Calculated properties

Compound  Functional  Remark  Result
a single Sb adatom on bare WC(0001), ending in W  RPBE  the same calculation in r2SCAN+rVV10 missed its lab check on barriers  hopping diffusion barrier E_hop along the lowest-barrier direction 0.433 eV
single Ni atom adsorbed on Si(111) with a monolayer of F (one atop each top-layer Si atom)  HSE06//r2SCAN+rVV10  the same calculation in r2SCAN+rVV10 missed its lab check on barriers; it lies within the top layers, so is no ordinary adatom; the saddle lies beneath the surface; an idealized termination  hopping diffusion barrier E_hop along the lowest-barrier direction 0.240 eV
a single W adatom on Ta(110) under 1.5% of biaxial tension  DFT-PBEsol  not checked against measurements  hopping diffusion barrier E_hop along the lowest-barrier direction 0.858 eV
lone Al adatom on biaxially stretched single-layer WS2 (3% tensile strain)  r2SCAN+rVV10 in VASP  this method missed its lab check on barriers; the program warned about an electronic state; may depend on the cell and k-mesh  hopping diffusion barrier E_hop along the lowest-barrier direction 0.281 eV
single P adatom on a clean TiN(111) slab terminated by Ti  rev-vdW-DF2  the same calculation in r2SCAN+rVV10 missed its lab check on barriers; the search for paths was incomplete; the program warned about an electronic state  hopping diffusion barrier E_hop along the lowest-barrier direction 0.228 eV
isolated Ni atom adsorbed on graphene at +1.5% biaxial strain  DFT-PBEsol  the same calculation in r2SCAN+rVV10 missed its lab check on barriers  hopping diffusion barrier E_hop along the lowest-barrier direction 0.415 eV
single Si atom adsorbed on clean ZrN(100)  rev-vdW-DF2  the same calculation in r2SCAN+rVV10 missed its lab check on barriers; the program warned about an electronic state  hopping diffusion barrier E_hop along the lowest-barrier direction 1.808 eV
isolated F adatom on W(100)  r2SCAN+rVV10  this method missed its lab check on barriers; the slab's magnetism may be an artefact  hopping diffusion barrier E_hop along the lowest-barrier direction 0.112 eV; second-lowest directional hopping barrier for surface diffusion 0.274 eV
isolated Zn adatom on Ti(0001)  DFT-PBEsol  the same calculation in r2SCAN+rVV10 missed its lab check on barriers; the program warned about an electronic state  hopping diffusion barrier E_hop along the lowest-barrier direction 0.087 eV
isolated H adatom on Mo(100)  RPBE  the same calculation in r2SCAN+rVV10 missed its lab check on barriers; the search for paths was incomplete; a saddle lies slightly off the traced path  hopping diffusion barrier E_hop along the lowest-barrier direction 0.132 eV
isolated H adatom on Pd(111)  r2SCAN+rVV10  this method missed its lab check on barriers; the slab's magnetism may be an artefact  hopping diffusion barrier E_hop along the lowest-barrier direction 0.156 eV